Relaxed structures from a DFT study of interstitial Si near the interface of SiO2 on Si(001) (model 3)

They can include metastable forms and reference structures, such as a clean host or a free molecule. Learned potentials proposed many of the starting structures, and made any amorphous part.

A periodic cell (H6O69Si134), relaxed in r2SCAN:
209
Lattice="10.8886 0 0 0 10.8886 0 0.5359 0.1607 30.0152" pbc="T T T"
O 8.315 2.699 0.246
O 2.81 8.185 0.165
Si 4.411 4.076 0.648
Si 1.664 7.082 0.607
Si 3.925 9.313 0.631
Si 1.279 1.281 0.702
Si 9.145 9.086 0.747
Si 7.252 1.551 0.778
Si 9.433 3.76 0.843
Si 7.449 7.372 0.761
Si 2.825 5.396 1.846
Si 5.576 8.209 1.938
Si 2.822 0.038 1.966
Si 8.32 5.517 1.962
Si 0.094 8.196 1.966
Si 5.683 2.756 2.074
Si 8.307 10.837 2.097
Si 10.925 2.598 2.182
Si 4.217 1.389 3.333
Si 1.481 4.084 3.315
Si 4.217 6.766 3.256
Si 1.448 9.574 3.341
Si 6.979 4.171 3.401
Si 9.706 6.793 3.373
Si 6.836 9.569 3.405
Si 9.62 1.264 3.529
Si 2.849 8.165 4.624
Si 2.85 2.752 4.694
Si 0.158 5.441 4.727
Si 5.553 5.483 4.72
Si 8.276 8.177 4.687
Si 5.528 0.05 4.76
Si 8.289 2.749 4.758
Si 0.142 10.853 4.819
Si 1.495 1.392 6.09
Si 6.904 1.413 6.104
Si 4.195 4.121 6.076
Si 9.675 4.093 6.092
Si 1.509 6.836 6.051
Si 6.923 6.84 6.078
Si 4.166 9.533 6.053
Si 9.62 9.512 6.11
Si 5.556 2.777 7.444
Si 2.845 5.494 7.443
Si 8.294 5.462 7.421
Si 5.552 8.21 7.425
Si 11.015 8.167 7.428
Si 2.837 10.907 7.433
Si 8.277 10.925 7.445
Si 11.02 2.741 7.458
Si 4.191 1.409 8.77
Si 9.638 1.395 8.822
Si 1.481 4.122 8.798
Si 6.933 4.124 8.804
Si 9.658 6.813 8.781
Si 4.204 6.864 8.813
Si 1.464 9.555 8.791
Si 6.893 9.582 8.795
Si 5.538 0.087 10.143
Si 2.863 2.777 10.14
Si 8.276 8.187 10.093
Si 8.272 2.762 10.19
Si 5.578 5.495 10.151
Si 10.999 5.459 10.161
Si 2.837 8.238 10.177
Si 11.012 10.918 10.16
Si 1.508 1.419 11.486
Si 4.237 4.126 11.515
Si 1.5 6.807 11.497
Si 6.933 6.865 11.5
Si 9.61 9.536 11.455
Si 4.172 9.675 11.53
Si 6.865 1.424 11.551
Si 9.628 4.134 11.555
Si 11.047 2.758 12.835
Si 10.958 8.144 12.775
Si 5.581 8.3 12.78
Si 8.22 10.871 12.805
Si 2.912 5.49 12.874
Si 8.231 5.492 12.92
Si 2.848 0.168 12.958
Si 5.541 2.814 12.976
Si 9.6 1.363 14.048
Si 1.404 9.547 14.047
Si 4.285 6.968 14.15
Si 1.556 4.094 14.207
Si 9.62 6.854 14.231
Si 6.88 9.571 14.261
Si 6.866 4.197 14.383
Si 4.191 1.555 14.464
Si 2.788 8.28 15.396
Si 10.876 10.796 15.372
Si 8.361 2.719 15.491
Si 11.034 5.45 15.456
Si 8.27 8.189 15.613
Si 5.589 0.093 15.684
Si 5.599 5.778 15.72
Si 2.992 3.145 15.905
O 1.071 0.879 16.139
Si 10.124 3.69 16.695
Si 1.734 6.637 16.663
Si 3.601 5.205 16.848
Si 4.067 9.591 16.826
Si 7.331 1.177 16.92
Si 9.431 9.739 16.887
Si 7.085 6.948 17.222
Si 0.781 2.011 17.264
O 2.292 2.623 17.341
O 8.381 10.899 17.424
H 3.231 10.411 17.751
H 9.752 4.144 18.038
O 1.172 7.161 18.125
O 6.893 2.089 18.2
Si 5.538 8.426 18.183
O 10.075 8.956 18.183
O 11.101 1.24 18.565
O 5.716 4.493 18.554
Si 10.754 7.672 18.928
Si 4.496 5.491 18.963
O 9.699 6.441 19.068
O 6.035 9.676 19.12
Si 6.713 3.366 19.163
O 4.843 7.228 19.207
Si 8.18 5.902 19.264
O 8.068 4.254 19.351
Si 10.877 1.17 20.168
O 11.237 8.12 20.394
O 9.284 1.019 20.515
O 6.004 2.803 20.472
O 4.257 5.484 20.54
O 7.66 6.363 20.741
Si 5.636 10.103 20.658
O 0.731 10.735 20.747
O 4.725 0.55 20.842
O 0.653 2.506 20.751
O 3.305 2.74 20.94
Si 4.482 7.183 21.093
O 4.81 8.834 21.175
Si 4.765 2.12 21.264
O 7.05 10.496 21.345
Si 11.039 9.369 21.399
O 1.611 4.794 21.471
Si 1.863 3.181 21.586
O 2.928 7.24 21.615
O 9.444 9.553 21.639
Si 8.574 10.916 21.615
Si 7.043 6.089 22.241
O 5.588 6.753 22.223
Si 2.279 5.964 22.375
O 6.984 4.498 22.612
O 5.183 2.434 22.804
O 0.858 9.087 22.81
O 8.67 0.784 23.032
O 1.712 2.616 23.089
O 3.45 5.205 23.193
O 7.893 6.874 23.369
O 1.224 6.557 23.455
Si 6.206 3.437 23.581
H 2.149 3.061 23.823
Si 0.714 7.995 23.992
O 7.235 2.501 24.405
O 10.074 7.816 24.423
Si 8.082 1.125 24.488
O 5.373 4.306 24.667
Si 3.947 5.057 24.703
Si 8.648 7.185 24.758
O 7.166 10.752 24.969
O 1.517 8.527 25.272
O 2.799 4.11 25.359
O 4.06 6.492 25.42
O 9.339 1.385 25.476
O 8.778 5.769 25.55
O 7.922 8.292 25.702
O 5.42 8.786 25.763
H 2.89 10.549 25.932
Si 6.872 9.497 25.958
O 0.774 2.623 26.162
Si 4.556 7.606 26.482
Si 2.196 9.373 26.467
Si 10.163 2.172 26.617
Si 2.046 3.495 26.642
O 9.374 3.545 26.986
Si 8.991 5.125 27.015
O 3.273 8.342 27.145
O 3.112 2.545 27.397
O 5.27 4.124 27.44
O 1.085 9.886 27.536
O 6.936 10.122 27.462
O 1.634 4.724 27.6
O 5.446 6.804 27.585
O 5.406 1.42 27.733
O 10.189 5.972 27.734
O 10.339 1.122 27.847
O 7.617 5.281 27.846
Si 4.577 2.774 28.034
Si 6.039 5.395 28.123
Si 6.159 0.199 28.501
Si 0.597 5.481 28.575
Si 11.034 10.721 28.553
O 9.928 9.713 29.188
O 1.394 6.691 29.293
H 7.698 7.295 29.343
O 5.079 10.187 29.307
O 7.213 0.895 29.503
O 4.445 3.055 29.627
O 10.941 4.41 29.647
O 5.789 5.308 29.73
O 0.987 0.328 29.842
H 2.335 2.42 29.761

A periodic cell (H6O69Si134), relaxed in r2SCAN:
209
Lattice="10.8886 0 0 0 10.8886 0 0.5359 0.1607 30.0152" pbc="T T T"
O 2.818 8.198 0.134
O 8.325 2.707 0.236
Si 4.42 4.106 0.643
Si 1.665 7.107 0.598
Si 3.938 9.321 0.61
Si 1.298 1.3 0.715
Si 9.156 9.102 0.745
Si 7.26 1.563 0.772
Si 9.438 3.779 0.824
Si 7.466 7.384 0.762
Si 2.829 5.414 1.838
Si 5.586 8.217 1.928
Si 2.841 0.04 1.961
Si 8.335 5.524 1.962
Si 0.105 8.212 1.969
Si 5.692 2.772 2.063
Si 8.314 10.849 2.094
Si 0.051 2.627 2.17
Si 4.237 1.388 3.326
Si 1.498 4.093 3.315
Si 4.232 6.77 3.251
Si 1.47 9.575 3.344
Si 7 4.171 3.398
Si 9.726 6.795 3.374
Si 6.849 9.571 3.4
Si 9.641 1.274 3.515
Si 2.866 8.158 4.63
Si 2.865 2.744 4.686
Si 0.175 5.438 4.733
Si 5.57 5.478 4.714
Si 8.288 8.174 4.684
Si 5.542 0.044 4.76
Si 8.306 2.745 4.758
Si 0.156 10.855 4.813
Si 1.513 1.384 6.09
Si 6.924 1.399 6.104
Si 4.22 4.102 6.065
Si 9.694 4.082 6.098
Si 1.534 6.82 6.06
Si 6.94 6.831 6.078
Si 4.186 9.522 6.06
Si 9.638 9.503 6.104
Si 5.569 2.755 7.445
Si 2.878 5.462 7.441
Si 8.309 5.45 7.423
Si 0.14 8.149 7.425
Si 5.57 8.192 7.436
Si 2.848 10.889 7.436
Si 8.293 10.908 7.447
Si 0.151 2.724 7.466
Si 4.208 1.38 8.776
Si 9.658 1.367 8.826
Si 1.524 4.088 8.804
Si 6.949 4.102 8.799
Si 4.23 6.825 8.82
Si 9.682 6.791 8.787
Si 1.477 9.526 8.79
Si 6.92 9.559 8.807
Si 8.306 8.164 10.11
Si 2.879 2.724 10.168
Si 8.293 2.747 10.181
Si 11.048 5.437 10.151
Si 5.608 5.46 10.169
Si 2.84 8.187 10.168
Si 5.546 10.939 10.151
Si 11.018 10.874 10.168
Si 1.515 1.342 11.509
Si 6.883 1.409 11.532
Si 4.25 4.094 11.528
Si 9.692 4.101 11.525
Si 1.502 6.79 11.532
Si 6.984 6.824 11.516
Si 9.637 9.496 11.501
Si 4.175 9.6 11.514
Si 11.05 2.699 12.836
Si 5.579 8.227 12.772
Si 8.22 10.854 12.795
Si 2.909 5.45 12.889
Si 8.377 5.494 12.905
Si 10.973 8.109 12.87
Si 5.569 2.779 12.972
Si 2.816 10.902 12.963
Si 9.616 1.297 14.071
Si 1.541 4.039 14.199
Si 4.302 6.9 14.176
Si 1.432 9.414 14.232
Si 6.876 9.529 14.213
Si 4.179 1.407 14.346
Si 7.032 4.167 14.271
Si 9.698 6.81 14.392
Si 8.406 2.708 15.488
Si 10.859 10.759 15.466
Si 0.295 5.392 15.632
Si 5.837 5.746 15.559
Si 2.829 8.071 15.587
Si 8.25 8.258 15.644
Si 5.544 10.89 15.612
Si 3.038 2.98 15.711
O 1.042 0.905 16.159
Si 4.006 4.884 16.522
Si 7.133 1.269 16.807
Si 10.106 3.676 16.791
Si 3.97 9.647 16.87
Si 9.262 9.885 16.974
Si 1.892 6.439 17.05
O 2.367 2.647 17.237
Si 6.85 7.177 17.196
Si 0.838 2.062 17.272
O 8.203 0.183 17.453
H 3.05 10.588 17.567
O 0.79 7.506 17.796
O 6.363 2.232 17.926
H 9.629 4.043 18.143
O 4.661 4.415 18.188
Si 5.326 8.556 18.372
O 9.707 9.128 18.366
O 0.368 1.314 18.631
O 2.376 5.769 18.561
Si 6.053 3.574 18.748
O 7.339 4.55 18.814
Si 10.495 7.769 18.829
O 9.48 6.477 18.884
Si 7.899 6.093 19.061
O 6.01 9.759 19.278
Si 3.562 5.201 19.48
O 4.678 7.529 19.544
Si 10.871 1.209 20.186
O 5.585 3.19 20.23
O 11.067 8.094 20.32
O 9.268 1.078 20.47
O 4.68 0.775 20.696
O 7.655 6.342 20.667
Si 5.64 10.37 20.735
O 0.667 10.736 20.753
O 0.51 2.557 20.888
O 3.102 2.789 21.112
Si 4.634 2.307 21.199
Si 4.506 7.675 21.18
Si 10.924 9.352 21.327
O 7.01 10.823 21.436
O 4.833 9.216 21.549
Si 8.589 0.14 21.619
O 1.526 4.889 21.572
O 2.991 7.242 21.565
O 9.335 9.593 21.594
Si 1.673 3.259 21.741
O 5.511 6.733 22.008
Si 7.002 6.125 22.139
Si 2.33 6.022 22.418
O 6.959 4.554 22.56
O 5.242 2.505 22.681
O 0.785 9.05 22.716
O 8.821 0.832 23.055
O 3.518 5.2 23.142
O 1.484 2.763 23.256
O 7.75 6.936 23.325
Si 6.234 3.469 23.532
O 1.389 6.651 23.563
H 1.963 3.2 23.971
Si 0.676 8.045 23.97
O 7.272 2.526 24.325
O 10.035 7.722 24.286
Si 8.135 1.163 24.472
O 5.383 4.279 24.649
Si 3.978 5.066 24.678
Si 8.586 7.193 24.69
O 7.195 10.794 24.922
O 2.793 4.177 25.348
O 4.127 6.525 25.337
O 1.361 8.705 25.255
O 9.345 1.429 25.51
O 8.708 5.788 25.503
O 7.941 8.34 25.644
O 5.434 8.829 25.736
Si 6.888 9.544 25.921
H 2.897 10.601 25.912
O 0.775 2.693 26.189
Si 4.559 7.642 26.432
Si 2.167 9.446 26.443
Si 10.166 2.225 26.644
Si 2.059 3.555 26.65
O 9.351 3.594 26.977
Si 8.975 5.174 26.981
O 3.232 8.349 27.034
O 3.136 2.595 27.369
O 5.291 4.159 27.422
O 6.951 10.167 27.422
O 1.665 4.786 27.608
O 5.417 6.84 27.56
O 1.12 9.962 27.564
O 5.414 1.447 27.723
O 10.203 6.015 27.658
O 7.616 5.356 27.831
O 10.351 1.177 27.871
Si 4.597 2.809 28.022
Si 6.035 5.443 28.113
Si 6.17 0.221 28.485
Si 0.585 5.53 28.552
Si 11.037 10.767 28.578
O 9.934 9.737 29.181
O 1.365 6.737 29.289
H 7.722 7.307 29.342
O 5.095 10.189 29.277
O 7.223 0.91 29.49
O 4.458 3.091 29.61
O 10.903 4.447 29.596
H 2.362 2.407 29.745
O 5.785 5.348 29.716
O 0.966 0.355 29.882

A periodic cell (H6O69Si134), relaxed in r2SCAN:
209
Lattice="10.8886 0 0 0 10.8886 0 0.5359 0.1607 30.0152" pbc="T T T"
O 2.805 8.205 0.133
O 8.311 2.717 0.231
Si 4.407 4.11 0.642
Si 1.652 7.114 0.594
Si 3.927 9.326 0.607
Si 1.289 1.301 0.713
Si 9.141 9.107 0.737
Si 7.248 1.573 0.772
Si 9.427 3.785 0.819
Si 7.45 7.39 0.751
Si 2.814 5.42 1.832
Si 5.573 8.222 1.921
Si 2.834 0.048 1.957
Si 8.32 5.532 1.952
Si 0.09 8.219 1.962
Si 5.679 2.779 2.062
Si 8.301 10.854 2.087
Si 10.925 2.63 2.163
Si 4.216 6.778 3.242
Si 4.223 1.396 3.323
Si 1.479 4.1 3.305
Si 1.454 9.585 3.333
Si 6.984 4.182 3.392
Si 9.708 6.802 3.364
Si 6.833 9.577 3.392
Si 9.626 1.28 3.508
Si 2.848 8.168 4.619
Si 2.844 2.752 4.676
Si 8.289 2.752 4.748
Si 0.154 5.444 4.722
Si 5.55 5.488 4.705
Si 8.269 8.179 4.674
Si 5.526 0.05 4.753
Si 0.141 10.862 4.803
Si 1.511 6.83 6.043
Si 1.494 1.392 6.081
Si 6.905 1.408 6.092
Si 4.194 4.114 6.05
Si 9.673 4.09 6.089
Si 6.919 6.84 6.069
Si 4.166 9.531 6.051
Si 9.619 9.511 6.089
Si 5.543 2.767 7.423
Si 2.849 5.474 7.424
Si 8.285 5.456 7.413
Si 5.548 8.2 7.425
Si 11.008 8.157 7.408
Si 2.828 10.899 7.427
Si 8.274 10.912 7.43
Si 11.018 2.732 7.455
Si 4.187 1.399 8.761
Si 9.634 1.373 8.81
Si 1.494 4.105 8.79
Si 6.914 4.109 8.782
Si 4.2 6.834 8.804
Si 9.658 6.803 8.769
Si 1.454 9.532 8.776
Si 6.9 9.568 8.792
Si 5.53 0.069 10.128
Si 2.858 2.75 10.148
Si 11.009 5.447 10.139
Si 8.282 8.168 10.095
Si 8.252 2.742 10.155
Si 5.572 5.469 10.152
Si 2.817 8.196 10.156
Si 10.996 10.88 10.151
Si 1.493 1.366 11.472
Si 6.861 1.407 11.533
Si 4.222 4.112 11.527
Si 9.625 4.11 11.49
Si 1.48 6.789 11.514
Si 6.946 6.834 11.492
Si 9.609 9.505 11.483
Si 4.166 9.618 11.479
Si 5.561 8.251 12.747
Si 10.99 2.709 12.773
Si 10.941 8.109 12.837
Si 8.195 10.845 12.805
Si 2.881 5.464 12.893
Si 8.29 5.472 12.887
Si 2.825 10.945 12.909
Si 5.547 2.788 12.967
Si 9.588 1.32 14.048
Si 1.472 4.024 14.145
Si 1.417 9.477 14.124
Si 4.292 6.933 14.177
Si 6.852 9.522 14.236
Si 4.186 1.412 14.35
Si 6.963 4.164 14.326
Si 9.616 6.804 14.32
Si 10.867 10.776 15.389
Si 8.379 2.687 15.508
Si 11.077 5.395 15.538
Si 2.815 8.204 15.493
Si 5.776 5.756 15.635
Si 8.21 8.191 15.649
Si 2.967 2.966 15.662
Si 5.564 10.914 15.656
O 1.051 0.879 16.145
Si 3.665 5.088 16.097
Si 10.104 3.664 16.765
Si 1.795 6.551 16.784
Si 7.243 1.179 16.895
Si 3.991 9.648 16.887
Si 9.363 9.773 16.897
Si 0.832 2.044 17.247
O 2.35 2.665 17.212
Si 6.89 7.087 17.281
O 8.316 10.937 17.449
O 3.062 5.564 17.724
H 3.104 10.563 17.66
O 6.65 2.067 18.147
H 9.693 4.046 18.128
O 1.075 7.174 18.139
O 9.992 9 18.211
O 5.058 4.248 18.383
Si 5.356 8.522 18.376
O 0.366 1.287 18.6
O 9.566 6.438 18.931
Si 10.636 7.669 18.9
Si 6.339 3.413 18.974
O 7.617 4.411 19.026
Si 3.811 5.019 19.172
Si 8.008 6.004 19.159
O 5.981 9.762 19.276
O 4.692 7.498 19.527
Si 10.94 1.197 20.174
O 11.079 8.088 20.402
O 9.342 1.105 20.501
O 5.874 2.987 20.451
O 7.757 6.333 20.749
O 0.725 10.717 20.738
O 0.663 2.527 20.828
Si 5.675 10.317 20.772
O 4.675 0.69 20.86
O 3.264 2.834 21.122
Si 4.541 7.602 21.161
Si 4.744 2.236 21.329
Si 10.969 9.371 21.378
O 7.069 10.806 21.397
O 1.581 4.864 21.539
O 3.019 7.211 21.541
Si 8.628 0.18 21.638
O 4.95 9.111 21.585
Si 1.797 3.247 21.708
O 9.392 9.643 21.656
O 5.512 6.583 21.937
Si 7.025 6.077 22.179
Si 2.347 6.005 22.397
O 7.017 4.514 22.633
O 5.256 2.461 22.848
O 0.83 9.08 22.772
O 8.787 0.912 23.062
O 1.587 2.723 23.214
O 3.526 5.198 23.155
O 7.672 6.949 23.38
O 1.379 6.634 23.518
Si 6.262 3.47 23.632
H 2.039 3.163 23.943
Si 0.671 8.014 23.974
O 10.014 7.695 24.221
Si 8.145 1.175 24.513
O 7.292 2.551 24.464
O 5.406 4.342 24.695
Si 3.979 5.088 24.693
Si 8.577 7.193 24.703
O 7.216 10.787 24.928
O 4.093 6.555 25.342
O 1.319 8.6 25.314
O 2.805 4.181 25.356
O 9.377 1.391 25.534
O 8.711 5.786 25.508
O 7.977 8.349 25.676
O 5.459 8.823 25.735
H 2.827 10.568 25.824
Si 6.908 9.543 25.933
O 0.779 2.699 26.18
Si 4.563 7.655 26.437
Si 2.144 9.424 26.435
Si 2.061 3.559 26.65
Si 10.181 2.224 26.656
O 9.352 3.587 26.975
Si 8.971 5.167 26.984
O 3.253 8.386 27.048
O 3.127 2.592 27.374
O 5.282 4.156 27.431
O 6.954 10.172 27.431
O 1.662 4.788 27.608
O 5.417 6.837 27.555
O 1.121 9.97 27.565
O 5.405 1.447 27.723
O 10.196 6.013 27.659
O 7.611 5.345 27.833
O 10.376 1.198 27.899
Si 4.588 2.807 28.028
Si 6.03 5.44 28.114
Si 6.163 0.224 28.487
Si 0.58 5.532 28.55
Si 11.04 10.767 28.586
O 9.926 9.742 29.173
O 1.357 6.745 29.282
H 7.705 7.315 29.331
O 5.087 10.191 29.274
O 7.211 0.918 29.492
O 4.444 3.089 29.616
O 10.9 4.451 29.597
H 2.336 2.402 29.727
O 5.777 5.349 29.717
O 0.968 0.331 29.9

A periodic cell (H6O69Si134, charge +1, net moment 1 μB), relaxed in r2SCAN:
209
Lattice="10.8886 0 0 0 10.8886 0 0.5359 0.1607 30.0152" pbc="T T T"
O 2.822 8.189 0.143
O 8.331 2.699 0.239
Si 4.417 4.096 0.62
Si 1.669 7.095 0.593
Si 3.94 9.312 0.616
Si 1.299 1.286 0.704
Si 9.154 9.095 0.733
Si 7.262 1.556 0.764
Si 9.446 3.771 0.819
Si 7.462 7.376 0.756
Si 2.834 5.405 1.839
Si 5.588 8.208 1.936
Si 2.84 0.033 1.964
Si 8.334 5.517 1.958
Si 0.103 8.203 1.963
Si 5.688 2.764 2.053
Si 8.315 10.84 2.092
Si 0.056 2.616 2.168
Si 4.236 1.384 3.324
Si 1.499 4.087 3.314
Si 4.231 6.762 3.253
Si 1.465 9.568 3.339
Si 6.993 4.165 3.39
Si 9.723 6.789 3.369
Si 6.851 9.565 3.404
Si 9.64 1.269 3.513
Si 2.862 8.154 4.633
Si 2.866 2.74 4.691
Si 0.172 5.435 4.732
Si 5.569 5.472 4.719
Si 8.289 8.167 4.689
Si 5.541 0.043 4.763
Si 8.3 2.741 4.758
Si 0.155 10.847 4.814
Si 1.512 1.378 6.09
Si 6.92 1.398 6.108
Si 4.219 4.099 6.073
Si 9.689 4.08 6.096
Si 1.525 6.819 6.062
Si 6.938 6.825 6.08
Si 4.182 9.521 6.06
Si 9.639 9.496 6.108
Si 8.307 5.446 7.432
Si 2.868 5.463 7.444
Si 0.14 8.149 7.442
Si 5.567 8.19 7.436
Si 2.848 10.888 7.446
Si 8.292 10.903 7.448
Si 0.145 2.72 7.465
Si 5.569 2.755 7.461
Si 4.207 1.378 8.791
Si 9.655 1.363 8.826
Si 1.514 4.085 8.802
Si 6.952 4.101 8.818
Si 4.22 6.829 8.816
Si 9.674 6.789 8.8
Si 1.476 9.534 8.807
Si 6.917 9.558 8.805
Si 8.294 8.168 10.121
Si 2.867 2.728 10.175
Si 8.294 2.728 10.199
Si 11.036 5.425 10.159
Si 5.592 5.467 10.171
Si 2.85 8.198 10.179
Si 5.558 10.94 10.164
Si 11.014 10.887 10.188
Si 1.509 1.361 11.536
Si 4.248 4.088 11.528
Si 9.697 4.071 11.545
Si 1.504 6.787 11.512
Si 6.951 6.839 11.519
Si 9.62 9.511 11.507
Si 4.199 9.604 11.532
Si 6.889 1.396 11.568
Si 10.967 8.105 12.831
Si 5.598 8.259 12.836
Si 11.053 2.696 12.913
Si 2.912 5.456 12.874
Si 8.316 5.455 12.86
Si 8.225 10.853 12.86
Si 5.553 2.776 12.993
Si 2.85 10.937 12.962
Si 1.444 9.439 14.146
Si 9.605 1.294 14.162
Si 1.571 4.093 14.236
Si 4.282 6.894 14.174
Si 6.995 4.161 14.296
Si 9.63 6.788 14.269
Si 6.885 9.555 14.323
Si 4.178 1.434 14.41
Si 11.038 5.395 15.535
Si 2.848 8.157 15.508
Si 10.932 10.724 15.479
Si 8.336 2.701 15.574
Si 5.819 5.81 15.569
Si 8.296 8.167 15.645
Si 5.551 10.957 15.746
Si 3.019 3.025 15.796
O 1.107 0.894 16.159
Si 10.093 3.667 16.782
Si 4.602 4.383 16.798
Si 1.48 6.794 16.831
Si 4.008 9.604 16.91
Si 7.262 1.181 17.014
Si 9.399 9.715 16.965
Si 6.967 7.056 17.249
O 8.326 10.886 17.226
Si 0.801 2.033 17.273
O 2.299 2.704 17.301
O 5.743 3.447 17.509
O 0.583 7.827 17.704
H 3.084 10.453 17.714
O 2.231 5.958 18.039
H 9.763 4.094 18.152
Si 5.41 8.456 18.338
O 9.536 9.132 18.51
O 11.173 1.242 18.584
O 7.165 1.755 18.566
Si 3.45 5.216 18.767
Si 6.579 3.225 18.875
Si 10.428 7.846 18.936
O 9.59 6.451 18.987
O 7.695 4.384 19.082
Si 8.029 5.983 19.172
O 6.061 9.681 19.228
O 4.699 7.413 19.46
O 5.59 3.239 20.138
Si 10.875 1.196 20.17
O 11.154 8.136 20.349
O 9.292 1.058 20.511
O 4.773 0.772 20.605
O 7.709 6.391 20.72
Si 5.679 10.327 20.673
O 0.56 2.57 20.764
O 0.722 10.76 20.763
O 3.16 2.788 21.025
Si 4.687 2.307 21.115
Si 4.508 7.621 21.095
O 1.576 4.878 21.436
O 2.995 7.173 21.434
O 4.81 9.175 21.432
Si 11.001 9.388 21.379
O 7.044 10.71 21.42
Si 1.725 3.255 21.634
O 9.41 9.586 21.639
Si 8.607 10.992 21.64
O 5.495 6.685 21.946
Si 6.995 6.123 22.16
Si 2.327 5.998 22.334
O 5.29 2.488 22.603
O 6.978 4.547 22.552
O 0.865 9.081 22.762
O 8.792 0.818 23.066
O 1.502 2.766 23.147
O 3.503 5.192 23.093
O 7.666 6.948 23.376
Si 6.234 3.454 23.505
O 1.367 6.626 23.459
H 1.962 3.188 23.881
Si 0.673 8.002 23.951
O 10.012 7.697 24.179
O 7.256 2.52 24.328
Si 8.116 1.157 24.484
O 5.351 4.254 24.601
Si 3.957 5.058 24.634
Si 8.584 7.197 24.691
O 7.176 10.791 24.937
O 2.769 4.177 25.306
O 4.12 6.514 25.3
O 1.315 8.559 25.304
O 9.328 1.421 25.517
O 8.732 5.795 25.504
O 7.989 8.357 25.66
O 5.46 8.794 25.716
H 2.826 10.53 25.809
Si 6.899 9.531 25.927
O 0.775 2.675 26.155
Si 4.566 7.618 26.405
Si 2.144 9.386 26.423
Si 10.171 2.217 26.636
Si 2.054 3.545 26.615
O 9.371 3.592 26.977
Si 8.988 5.172 26.98
O 3.252 8.338 27.02
O 3.14 2.591 27.332
O 5.312 4.133 27.403
O 6.946 10.144 27.432
O 5.417 6.81 27.532
O 1.658 4.765 27.586
O 1.127 9.937 27.558
O 5.406 1.426 27.721
O 10.207 6.014 27.669
O 7.625 5.347 27.825
O 10.371 1.169 27.863
Si 4.595 2.796 28.001
Si 6.042 5.422 28.093
Si 6.169 0.209 28.485
Si 0.595 5.515 28.543
Si 11.046 10.752 28.565
O 9.935 9.731 29.174
O 1.387 6.717 29.281
H 7.709 7.299 29.339
O 5.099 10.183 29.291
O 7.225 0.905 29.485
O 4.444 3.087 29.59
O 10.918 4.439 29.6
H 2.36 2.394 29.733
O 5.784 5.335 29.699
O 0.974 0.333 29.877
